Simulation summary

| compound | symmetry | system | theory | result |
|---|---|---|---|---|
| N2TeZr2 | P63/mmc | (11-20) slab, 7.3 Å thick film | r2SCAN+SOC | E_vac − E_VBM 5.3 eV |
| Pt3S5Te | - | neutral platinum monovacancy (V_Pt) (next to 5 S and 1 Te) in a sheet, vs. pure elements, 27 atoms/cell | MACE-MPA-0 (machine-learned potential) | E_form 2.5 eV |
| Ti-Ag-Al compound Ti3AgAl4 | P2/m | - | PET-MAD-S 1.6 (machine-learned potential) | enthalpy of formation -0.3 eV/atom |
| MoRu2Si | P4/mmm | - | vdW-DF3-opt1 | electronic density of states near the Fermi level (within about 0.4 eV) 0.620 states/eV per atom |